DFT results

a-Al2O3/a-InGaZnO4 interface with a nearby oxygen vacancy, 2.5 Å into the amorphous InGaZnO4 from interface 2, total charge +2, reaction: H in the O vacancy + H on a nearby anion → the vacancy + H2 by DFT-r2SCAN (remark: one path at one site in one model; an end point may not be fully relaxed; not checked against measurements) => reverse reaction barrier 0.82 eV
Si(111) with a full layer of F, one on each top Si atom, etch step (*Si)3SiF + FNO(g) → (*Si)2SiF2 + *Si(NO) (FNO breaking the Si-Si back bond), 1.15 nm² cell by r²SCAN+rVV10 (remark: this method missed its lab check on barriers; a lower path may exist; a structure isn't fully relaxed; other bonds change too; the path was followed in a higher electronic state) => activation energy of the reverse reaction 2.60 eV
a-Al2O3/a-SiO2 interface with a nearby oxygen vacancy, 5.2 Å into the amorphous Al2O3 from interface 1, total charge +1, reaction: H in the O vacancy → the vacancy + H on a nearby anion by DFT-r2SCAN (remark: one path at one site in one model; the products have a lower arrangement; not checked against measurements) => reverse reaction barrier 0.30 eV, reaction energy 2.94 eV
alpha-cristobalite SiO2 (101) surface bearing 4.9 F per square nanometre, ligand transfer F* + AlCl(CH3)2 → Cl* + AlF(CH3)2, which hands Cl to a top Si atom (originally bonded to 3 O and 1 F), 1.63 nm² cell by RPBE//r²SCAN+rVV10 (remark: r2SCAN+rVV10 missed its lab check on barriers; a higher saddle may lie on the way; the by-product is still bonded; the saddle covers only part of the step) => Ea,rev (from the adsorbed products) -0.01 eV
V_O near the a-Al2O3/β-Ga2O3(-201) interface, 1.1 Å into the amorphous Al2O3 from interface 1, total charge +1, reaction: H in the O vacancy → the vacancy + H on a nearby anion by DFT-r2SCAN (remark: one path at one site in one model; the end is hardly a minimum; the products have a lower arrangement; not checked against measurements) => reverse reaction barrier 0.02 eV, reaction energy 2.17 eV
(0001) surface of β-Si3N4 terminated by NH2 (6.0 nm⁻²) and NH (6.0 nm⁻²), etch step (*N)2SiF2 + HCOOH(g) → (*N)SiF2(OCHO) + *NH (HCOOH breaking the Si-N back bond; once the site has reacted with 1 HF; the site also has a dative bond to *NH2), 1.50 nm² cell by rev-vdW-DF2//r²SCAN+rVV10 (remark: r2SCAN+rVV10 missed its lab check on barriers; other bonds change too) => reverse barrier height 3.10 eV
a-Al2O3 with 7.2 OH/nm², etch step *Al + *OH + HCl(g) → *Al-Cl + H2O(g) (HCl turning OH into H2O), 1.11 nm² cell by HSE06-D3(BJ)//r²SCAN+rVV10 (remark: not checked against measurements; a higher saddle may lie on the way; one patch of a glass that a learned potential made; the saddle covers only a later part of the step; the saddle covers only part of the step; the surface is metastable, as it has a lower form) => Ea,rev (from the adsorbed products) 0.27 eV
V_O near the a-SiO2/a-InGaZnO4 interface, model 2, 5.4 Å into the amorphous SiO2 from interface 1, total charge 0, reaction: Si-Si + a free H atom → Si• + H-Si, or a bridge of H by r²SCAN+rVV10 (remark: one path at one site in one model; a doubtful saddle; no saddle lies above both ends; not checked against measurements) => reverse reaction barrier 1.07 eV
otherwise H-covered Si(110), reaction GeH4(g) → GeH3* + H* (dissociative adsorption; GeH3 goes to the Si atom and H to the Ge atom) at two bonded surface atoms (bare Si and bare Ge), 1.25 nm² cell by RPBE//r²SCAN+rVV10 (remark: r2SCAN+rVV10 missed its lab check on barriers; a lower path may exist; one fragment hasn't reached its own site; other bonds change too) => activation energy of the reverse reaction 0.90 eV
H-covered AlN(0001) surface, reaction Ga(CH3)3(g) + H* → Ga(CH3)2* + CH4(g) (exchange with a surface group; the molecule's C atom bonds to the surface group's H atom, and the rest of the molecule stays on the surface) at a surface Al atom, H on three top atoms in four, 1.00 nm² cell by HSE06-D3(BJ)//r²SCAN+rVV10 (remark: not checked against measurements; other bonds change too; the product isn't quite the equation's) => activation energy of the reverse reaction starting from the adsorbed products 1.38 eV
an O vacancy near the interface of amorphous ZrO2 on amorphous Al2O3, 0.1 Å into the amorphous Al2O3 from interface 1, total charge +1, reaction: H in the O vacancy → the vacancy + H on a nearby anion by HISS (remark: one path at one site in one model; an end point may not be fully relaxed; not checked against measurements) => reverse reaction barrier 0.78 eV
clean (10-10) surface of GaN, etch step *GaCl + Cl2(g) → *GaCl-Cl + Cl (on 1 N) (Cl2 splitting its Cl-Cl bond; once the site has reacted with 1 Cl2), 0.99 nm² cell by rev-vdW-DF2//r²SCAN+rVV10 (remark: not checked against measurements; a barrierless path may exist; a higher saddle may lie on the way; a lower path may exist; other bonds change too; the product is barely a minimum; the product isn't quite the equation's; the saddle covers only a later part of the step; the saddle covers only part of the step) => activation energy of the reverse reaction 0.01 eV
O vacancy near the interface of amorphous Al2O3 on bixbyite In2O3(001), 7.2 Å into the bixbyite In2O3 from interface 2, total charge 0, reaction: the O vacancy + H2 → 2 H on its cations by DFT-HSE06 (remark: one path at one site in one model; an end point may not be fully relaxed; not checked against measurements) => reverse reaction barrier 1.39 eV
threefold-coordinated Si atom bonded to two N and one O, close to the Si4O5N2/Si(001) interface, 4.1 Å into the amorphous Si4O5N2 from interface 1, total charge 0, reaction: Si• + NH3 → Si-NH2 + H by RPBE (remark: one path at one site in one model; the bonds that change differ from those named; not checked against measurements) => reverse reaction barrier 0.06 eV
a regular O atom near the interface of amorphous HfO2 on amorphous In2O3, 1.0 Å into the amorphous HfO2 from interface 1, total charge +1, reaction: O-H → H on another O, sought towards the channel's middle by DFT-HSE06 (remark: one path at one site in one model; not checked against measurements) => reverse reaction barrier 0.59 eV
SiO2 on (001)-oriented Si (structure model 2), Si dangling bond (backed by three Si, a model of the Pb1 centre) near the interface, 1.1 Å into the Si from interface 2, total charge 0, reaction: Si-H → H in one of that atom's back bonds by DFT-r2SCAN (remark: one path at one site in one model; the bonds that change differ from those named; an end point may not be fully relaxed; more than one step, with one saddle converged; the path dips below its end; the same calculation in HSE06 missed its lab check) => reverse reaction barrier 0.41 eV
near-interface Ge dangling bond with three Ge back-bonds at HfO2/Ge(001), 0.7 Å into the Ge from interface 2, the lower (001) face of Ge against HfO2, total charge +1, reaction: Ge-H + H on an anion → bare Ge + H2 by HISS (remark: one path at one site in one model; the end was held apart, and is no minimum; the H2 is bound to the site; a doubtful saddle; no saddle lies above both ends; not checked against measurements) => reverse reaction barrier 0.00 eV
regular Si-Si bond near the SiO2/Si0.75Ge0.25(001) interface with Si0.75Ge0.25 strained to Si, 1.6 Å into the Si0.75Ge0.25 from interface 1, total charge 0, reaction: Si-Si + H2 → Si-H + H-Si by DFT-r2SCAN (remark: one path at one site in one model; not checked against measurements) => reverse reaction barrier 1.58 eV
F-covered monoclinic HfO2(-111), 18.3 F atoms/nm², ligand transfer F* + BCl3 → Cl* + BFCl2, which hands Cl to a top Hf atom (originally bonded to 5 F and 3 O; already with 2 Cl in place of as many F; already 2.8 Å from its original site), 1.31 nm² cell by r²SCAN+rVV10 (remark: this method missed its lab check on barriers; a higher saddle may lie on the way; other bonds change too; the saddle covers only part of the step; the starting surface has a lower form; the surface is metastable, as it has a lower form) => Ea,rev (from the adsorbed products) 0.81 eV
near-interface dangling-bond defect on a C atom bonded to three Si atoms, in SiO2 on the polar (0001)/(000-1) surfaces of 4H-SiC, 0.8 Å into the 4H-SiC from interface 2, the C face, (000-1), of 4H-SiC against SiO2, total charge +1, reaction: among the atoms of C-H + H in a bond of the channel, a step that breaks C-H and Si-H and forms C-H and C-Si by HISS (remark: one path at one site in one model; a more direct path may be much lower; the products have a lower arrangement; the same calculation in HSE06 missed its lab check) => reverse reaction barrier 0.96 eV
threefold-coordinated In atom (two P neighbors, one O neighbor, one dangling bond) near the Al2O3/In-terminated InP(001) interface, 0.4 Å into the InP from interface 2, the lower cation-terminated (001) face of InP against Al2O3, total charge 0, reaction: In• + H2O → In-OH + H by DFT-HSE06 (remark: one path at one site in one model; the released atom ends up bonded, not free; the products have a lower arrangement; not checked against measurements) => reverse reaction barrier 0.45 eV
fluorinated monoclinic ZrO2(-111), with 18.0 F per nm², etch step *ZrF5 + HCl(g) → *ZrF5-Cl + H (on 1 O) (HCl splitting its H-Cl bond), 1.33 nm² cell by rev-vdW-DF2//r²SCAN+rVV10 (remark: not checked against measurements; a lower path may exist; a surface atom is also pulled from its site; other bonds change too; the product isn't quite the equation's; the surface is metastable, as it has a lower form) => reverse barrier height 0.34 eV
near-interface Si dangling bond with three Si back-bonds at HfO2/Si(001), 0.6 Å into the Si from interface 1, the upper (001) face of Si against HfO2, total charge 0, reaction: Si-H → bare Si + H in a nearby bond by DFT-r2SCAN (remark: one path at one site in one model; the products have a lower arrangement; the same calculation in HSE06 missed its lab check) => reverse reaction barrier 0.54 eV, reaction energy 1.75 eV
a regular O atom near the interface of amorphous HfO2 on amorphous In3GaZn2O8, 2.8 Å into the amorphous In3GaZn2O8 from interface 2, total charge +1, reaction: O-H → H on another O, sought towards the channel's middle by DFT-r2SCAN (remark: one path at one site in one model; an end point may not be fully relaxed; the products have a lower arrangement; not checked against measurements) => reverse reaction barrier 0.44 eV
Re(0001) with 1.0 F per nm² on its terrace, etch step *ReO3 + *F → ReO3F(g) (the Re is an adatom, and takes F from the terrace), 1.05 nm² cell by r²SCAN+rVV10 (remark: not checked against measurements; the product is barely a minimum) => Ea,rev (from the adsorbed products) 0.02 eV
three-coordinated Si defect (2 × Si, 1 × O neighbors) near the interface of Si(001) with a SiO2/HfO2 stack, SiO2 next to the Si, 0.6 Å into the Si from interface 1, the upper (001) face of Si against SiO2, total charge 0, reaction: Si-H + H2O → Si-OH + H2 by HISS (remark: one path at one site in one model; the products have a lower arrangement; not checked against measurements) => reverse reaction barrier 1.69 eV
clean GaAs(001) with the β2(2×4) reconstruction, reaction GaCl3(g) → GaCl2* + Cl* (dissociative adsorption; GaCl2 goes to the Ga atom and Cl to the As atom) at a threefold atom at the trench's edge and the dimer atom that it bears (bare Ga and bare As), 2.55 nm² cell by rev-vdW-DF2//r²SCAN+rVV10 (remark: r2SCAN+rVV10 missed its lab check on barriers; one fragment hasn't reached its own site; other bonds change too) => activation energy of the reverse reaction 0.06 eV
NH2/OH/NH-terminated a-Si2N2O (1.7, 3.4 and 3.4 groups/nm², respectively), etch step (*NH)(*O)SiF2 + HF(g) + H2O(g) → (*O)SiF3···*NH2 + H2O(g) (HF adding across the Si-N back bond, with H2O as the proton's relay; once the site has reacted with 1 HF), at the Si that starts bonded to F at 1.58, F at 1.60, O at 1.62 and N at 1.68 Å, 1.18 nm² cell by HSE06-D3(BJ)//r²SCAN+rVV10 (remark: r2SCAN+rVV10 missed its lab check on barriers; a lower path may exist; its edge-sharing tetrahedra may be unusually reactive; one patch of a glass that a learned potential made; one site of one small amorphous model; other bonds change too; the surface is metastable, as it has a lower form) => reverse barrier height measured from the adsorbed product state 1.47 eV
near-interface regular oxygen atom, a-HfO2 on a-InGa3Zn2O8, 2.0 Å into the amorphous HfO2 from interface 1, total charge +1, reaction: O-H → H on another O, sought towards the channel's middle by DFT-HSE06 (remark: one path at one site in one model; the products have a lower arrangement; not checked against measurements) => reverse reaction barrier 0.92 eV
Ge(111) with a full layer of Cl, one on each top Ge atom, etch step (*Ge)3GeCl + H(g) → (*Ge)2GeHCl + *Ge• (H• breaking the Ge-Ge back bond), 1.25 nm² cell by rev-vdW-DF2//r²SCAN+rVV10 (remark: r2SCAN+rVV10 missed its lab check on barriers; its electronic state is in doubt; semilocal DFT tends to lower or remove radicals' barriers; the saddle may be that of another motion) => activation energy of the reverse reaction 0.97 eV
dangling bond on a Ga atom back-bonded to two Sb and one O, near the interface between Al2O3 and GaSb(001) terminated by Ga, 0.2 Å into the GaSb from interface 1, the upper cation-terminated (001) face of GaSb against Al2O3, total charge 0, reaction: Ga• + H2 → Ga-H + H by r²SCAN+rVV10 (remark: one path at one site in one model; the released atom ends up bonded, not free; the products have a lower arrangement; not checked against measurements) => reverse reaction barrier 0.76 eV, reaction energy 0.48 eV
Ir(111) with 3.9×10¹⁴ F/cm² on its terrace, etch step *IrF + *F → IrF2(g) (the Ir is an adatom, and takes F from the terrace), 1.02 nm² cell by rev-vdW-DF2//r²SCAN+rVV10 (remark: not checked against measurements; a higher saddle may lie on the way; a structure isn't fully relaxed; the product is barely a minimum) => Ea,rev (from the adsorbed products) 0.00 eV